DFT results

AlSb [F-43m], Hf on Al's site; r2SCAN+rVV10; distance from the Hf atom to its nearest neighbour, Sb (charge 0) 2.76 Å; displacement of the Hf atom from the lattice site (charge 0) 0.09 Å; distance from the Hf atom to its nearest neighbour, Al (charge -1) 2.85 Å; displacement of the Hf atom from the lattice site (charge -1) 2.44 Å